With r2SCAN+U with independent particles and r2SCAN+U's gap, where absorption reaches 1 per μm, we obtain for ScVO3 [Ibca] (remark: by direct transitions alone, 0.26 eV above the indirect gap) a threshold energy hν for an absorption coefficient of 1 per micron of 1.32 eV.

Calculations on AgZnInTe3 [Cm] with perturbation theory (r2SCAN) yield an AMSET input high-frequency relative permittivity of 9.1.